Crystal, Symmetry, Case, Method, Remark, Isotropic ¹⁷O hyperfine coupling a [MHz], Axial ¹⁷O hyperfine coupling b (A∥ = a + 2b) [MHz], Quadrupole coupling eQVzz/h of ¹⁷O [MHz], Net spin on the atom (in its Voronoi cell) [electrons]
α-quartz silica, P3221, "C_O-Sn_Si associate, charge +1, spin 1/2, about C1 symmetry, nucleus: O with 1 Si at 1.61 Å and 1 Sn at 1.97 Å, 2.83 Å from the atom with the most spin", PBEsol on HSE06 geometries, this charge is never the stable one, -11.6, -0.62, -3.41, 0.010